Calculated properties

Calculations on the band of the O-H stretch of hydrogen-bonded OH bonded to Ga and Hf (one mode per cell) at the reacting site after the step O-H* + GaEt3 → O-GaEt2* + C2H6 on hydroxylated monoclinic HfO2(-111), with 2.3 terminal OH and 2.3 bridging OH per nm² (1.3 nm² cell) with DFT (PBEsol) (remark: not checked against measurements; the product may have lower forms; rough, from few k-points) yield an in-plane IR intensity per cell (x + y) of 120 km/mol.

Calculations on Li on Te's site in alpha-TeO2 [P41212] with r2SCAN with HSE06 band edges (remark: such peaks were too low in GaN) yield a luminescence peak if a centre of charge -1 captures an electron radiatively of 0.85 eV.

With r2SCAN+rVV10, we obtain for the reaction Mg-O + HCl → Mg-Cl + H-O of one molecule with one Mg-O bond in amorphous MgSiO3 (at one 3.71 Å bond picked for a low transition state, with the attacked Mg bonded to 5 O, and the leaving O to 2 Si and 1 Mg at angles of 66°, 116° and 143° to the bond) (remark: a learned potential made the glass; other bonds change too; the molecule falls apart with no barrier; the attacked bond doesn't fully break; counted from a lower form of the glass) a ZPE-corrected minus uncorrected reaction energy (both measured from the free gas and the empty glass) of 0.11 eV.

With r2SCAN+rVV10, we obtain for an adsorbed molybdenum cluster of 3 atoms on clean monoclinic WO3(001) (remark: this method missed its lab check; reactions weren't searched for, so a lower one may exist) an energy of the surface-bond-breaking configuration relative to the lowest-energy intact configuration of -0.58 eV.

Calculations on Hf on Si's site near the interface of HfO2 on Si(001) (1.3 Å into the Si from interface 2, the lower (001) face of Si against HfO2, at a site bonded to 4 Si) with hybrid DFT (HSE06) (remark: one site in one model; one charge is only metastable; includes a wider rearrangement of the stack; includes rebonding) yield an unrelaxed charge transition level (-1 → 0, initial-state geometry) with respect to the valence band top of Si of 0.28 eV, a relaxation energy after the vertical transition from charge -1 to 0 of 0.88 eV and a mass-weighted distortion ΔQ (0/-1) of 12.1 amu^½ Å.

Calculations on HF/SnO2(110) (rutile, 2.3 molecules nm⁻² adsorbed on the clean surface) (1.29 nm² supercell) with r2SCAN+rVV10 (remark: from a provisional projection; sensitive to the slab's thickness) yield a F-Sn ICOHP (avg.), added F attached to 1 Sn of -5.32 eV and a mean BO(F–Sn) by ICOBI, added F bonded to 1 Sn of 0.50.

Calculations on oxidation of SiH3-H at its Si-H bond by H2O2 with F⁻ ions in aqueous solution (3 additional explicit water molecules, 1 M preassociated etchant, stepwise oxidation) with LC-ωPBE-D3(BJ)/SMD//B3LYP-D4 (remark: this method missed its lab check; the change with temperature is unreliable) yield a log10 of the pseudo-first-order Eyring rate constant per bond in s⁻¹ at 80 °C and 1 mol/L preassociated etchant of -9.1.

Calculations on Mg on Zr's site next to Y on Zr's site in monoclinic ZrO2 [P21/c] (charge 0, spin 1/2, about C1 symmetry) with PBEsol on HSE06 geometries yield a total spin population on the Mg atoms of 0.00 electrons, a total spin population on the O atoms of 1.01 electrons, a total spin population on the Y atoms of 0.00 electrons and a total spin population on the Zr atoms of -0.01 electrons.

With r2SCAN ΔSCF on r2SCAN+rVV10 geometries, we obtain for an N atom (bonded to 2 H and C, and to La of the surface; donating 2 H bonds to O) of intact adsorbed aniline on bare hexagonal La2O3(0001) (coverage 0.83 per nm²) (remark: not checked against measurements) an initial-state part of the N 1s shift (relative to N bonded to 2 H and C in gaseous aniline) of 0.35 eV.

With rev-vdW-DF2, we obtain for Ag adatom on θ-TaN(0001) with 1 ML NH at the next N sites (remark: an idealized termination) an adatom–H bond length (shortest) at the most stable site of 2.39 Å, a Δz from the clean surface's topmost atom, at the most stable binding site of 1.88 Å, a net Bader charge at the lowest-energy adsorption site of -0.19 e and an adatom local spin magnetic moment, magnitude, by Hirshfeld analysis at the energetically most favourable site of 0.00 μ_B.

Calculations on Ir(cyclo[C(CH2)CHCHCHCH])* ⟶ Ir* + cyclo[C(CH2)CHCHCHCH]* over iridium(211) with a preadsorbed O density of 3.7 nm⁻² (supercell area of 1.09 nm²) with rev-vdW-DF2 (remark: this method puts whole depositions too far uphill) yield an energy of reaction with all species adsorbed separately of 0.43 eV.

Calculations on a Si atom (in C2H8NSi; bonded to 2 H and N, and to O of the surface) of the adsorbed product of the step O-SiH2(NEt2)* → O-SiH2(NHEt)* + CH2=CH2 (earlier: SiH2(NEt2)2 binds at O-H and loses NEt2 as HNEt2) on amorphous SiO2 with 4.1 OH per nm² (coverage 0.69 per nm²) with HSE06 ΔSCF on r2SCAN+rVV10 geometries (remark: not checked against measurements; one small patch, and a learned potential made the glass; the surface is metastable, as it has a lower form; the product may have lower forms) yield a Si 2p3/2 core-level shift (CLS) vs. gas-phase BDEAS Si bonded to 2 H and 2 N of 1.40 eV.

Calculations on *SiHCl → *SiH + *Cl on the Co/Si-terminated CoSi2(110) facet with optB88-vdW//rev-vdW-DF2 (remark: the same calculation in rev-vdW-DF2 missed its lab check) yield an energy barrier for the surface reaction from the adsorbed initial state of 0.37 eV.

Calculations on a Ga atom (bonded to 4 O; 2.88 Å from the defect) at interstitial H (charge -1; as H on metal; nearest metals Ga at 1.6 Å, Ga at 2.7 Å, Ga at 2.9 Å, Zn at 3.2 Å and Zn at 3.4 Å) in amorphous In-Ga-Zn oxide (In:Ga:Zn = 1:2:1) with LAK on r2SCAN geometries (remark: such values missed their lab check; a learned potential made the glass; usually not the lowest form at this charge) yield a C_Q(⁷¹Ga) of 19.0 MHz.

Calculations on Co_Ga at a perfect a-type screw dislocation in the basal plane in GaN [P63mc, hexagonal] (Burgers vector 1/3⟨11-20⟩, line along ⟨11-20⟩, core structure: shuffle set, in the middle of a six-membered ring, one defect per 12.7 Å of line) with DFT (r2SCAN) (remark: this method missed its lab check in Si) yield a defect–dislocation binding energy at E_F = E_V + 0.16 eV, positive for attraction of 0.79 eV and a defect–dislocation binding energy at E_F = E_V + 2.15 eV, positive for attraction of 0.69 eV.

With DFT (PBEsol), we obtain for a lone Ni adatom on stepped Ru(0001) at the B step (triangular microfacet) (remark: the same calculation in r2SCAN+rVV10 missed its lab check on metal adatoms) an adatom adsorption energy at the lower step edge, referenced to the isolated atom (negative if bound) of -5.320 eV.

Calculations on the reaction Si-O + CH3OH → Si-OCH3 + H-O of one molecule with one Si-O bond in amorphous SiOCN with 11% H (modelled as Si40O40N18C10H14) (at one 1.64 Å bond picked as typical, with the attacked Si bonded to 2 O and 2 C, and the leaving O to 2 Si at an angle of 120° to the bond) with rev-vdW-DF2 on r2SCAN+rVV10 geometries (remark: the same calculation in r2SCAN+rVV10 missed its lab check on reaction energies; the glass is a bond-switching model; other bonds change too; the attacked bond doesn't fully break) yield a reaction energy relative to the gas-phase molecule and the pristine glass (negative = exothermic) of 1.58 eV.

With HSE06-D3(BJ)//r2SCAN+rVV10, we obtain for the reaction Zr(hfac)3* + F* → Zr vacancy + ZrF(hfac)3(g) at a top Zr atom (originally bonded to 6 F) on amorphous-state ZrF4 (1.39 nm² supercell) (remark: not checked against measurements; a state may be metastable; crowded by its periodic images; one site of one small amorphous model) an energy cost of releasing the etch product from the surface into the gas phase of 1.89 eV.

With binary-encounter-Bethe (BEB) theory on Hartree-Fock orbitals with an ωB97M-V threshold, we obtain for gaseous MgCl(NiPr2) (name: chloro(diisopropylamido)magnesium) (remark: not checked against measurements) a total ionisation cross section σ_ion for 8 eV electrons of 0.0964 Å², a total ionisation cross section σ_ion for 10 eV electrons of 0.549 Å², a total ionisation cross section σ_ion for 12 eV electrons of 1.07 Å², a total ionisation cross section σ_ion for 15 eV electrons of 3.24 Å², a total ionisation cross section σ_ion for 20 eV electrons of 8.50 Å² and a total ionisation cross section σ_ion for 30 eV electrons of 16.1 Å².

With LC-ωPBE-D3(BJ)/SMD//B3LYP-D4, we obtain for the aqueous cleavage of the Ga-O bond of GaCl2(H2O)-OGa(OH)2(H2O) (a cluster model of Ga2O3) by HF2⁻ (3 further explicit waters, etchant at 1 mol/L, an alternative to the lowest path found, a path on which the metal first binds the new group) (remark: this method missed its lab check; the metal has fewer neighbors than in many solids, so may react far more easily than its film; the metal may hold too few waters; ωB97M-V's barriers on metals are below measured ones; forms with a further bridge, which can be much lower, were left out) an overall free-energy barrier ΔG‡ (25 °C, largest climb from the reactants or any earlier minimum) of 27.5 kJ/mol.

With DFT (r2SCAN), we obtain for a nearest-neighbor La_Zr–H_i pair in zircon (ZrSiO4) (charge 0, atom: O with 1 Si at 1.60 Å, 1 Zr at 2.17 Å and 1 La at 2.30 Å, 2.3 Å from the defect) a QTAIM atomic charge of O in the ground state of -1.49 e and a Bader charge difference Δq of O (defective minus pristine crystal) of -0.01 e.

With HSE06 on r2SCAN geometries, we obtain for an O atom (bonded to 3 Ga; 3.41 Å from the defect) at interstitial H (charge -1; as a hydroxyl; nearest metals Ga at 2.6 Å, In at 2.7 Å, Ga at 2.8 Å, Ga at 3.1 Å and Ga at 3.2 Å) in a-InGaO (In:Ga = 1:5) (remark: such values missed their lab check; a learned potential made the glass; metals trap two of the electrons, and in HSE06 such forms are almost never as stable as charge +1; includes a lasting rearrangement of the glass) a NQCC C_Q for ¹⁷O of 6.29 MHz.

Calculations on a nearest-neighbor Be_Ga–Vac_Ga pair in GaAs (total magnetization (μB): 2 for q = -2, 1 for q = -3) with DD-r2SCAN (remark: the pair isn't bound at some charges; from an extrapolated curve; such barriers missed their lab check, and real ones can be far lower) yield a height of the crossing point above the initial-state minimum in the configuration coordinate diagram, electron capture at q = -2 of 0.19 eV, an E_b (Marcus), electron capture, q = -2 of 0.36 eV, a classical barrier for hole capture at charge state -3 (configuration-coordinate diagram) of 0.87 eV and a nonradiative hole capture barrier in the Marcus approximation, charge state -3 before capture of 0.43 eV.

Calculations on gaseous MoCpMe(CO) (name: carbonyl(cyclopentadienyl)(methyl)molybdenum) with binary-encounter-Bethe (BEB) theory on G0W0 levels//ωB97X-D3(BJ) (remark: not checked against measurements; a ground state's spin is unsure) yield a ⟨σ_ion v⟩ for Maxwellian electrons at kT_e = 2 eV of 1.7e-15 m³/s, a ⟨σ_ion v⟩ for Maxwellian electrons at kT_e = 3 eV of 9.2e-15 m³/s, a ⟨σ_ion v⟩ for Maxwellian electrons at kT_e = 5 eV of 4.5e-14 m³/s and a ⟨σ_ion v⟩ for Maxwellian electrons at kT_e = 10 eV of 2e-13 m³/s.